{"compound": "MgCdMn4Te6", "space_group": "P3m1", "method": "PBEsol+DMFT", "remark": "not the ground state", "theoretical band gap [eV]": 1.59}
{"compound": "Au₃Sr₂Ge", "space_group": "R3̄m", "method": "hybrid DFT (HSE06)", "theoretical band gap [eV]": 0.00}